First-principles data

Within r2SCAN+rVV10, the (10-11) face of ScOF (scandium oxide fluoride) (space group No. 166) is found to have a surface energy of 0.93 J/m2.
The (001) surface of LiRhSb (space group P4/nmm) was studied in r2SCAN+rVV10, where its surface energy equals 0.47 J/m2.
Within r2SCAN+rVV10, Ra3SiO(0 0 1) (space group No. 62) is found to have a surface energy of 0.55 J/m2.
AgHg(0 0 1) (space group No. 51) (different surface termination) was studied in DFT (r2SCAN), where its surface energy equals 0.51 J/m2.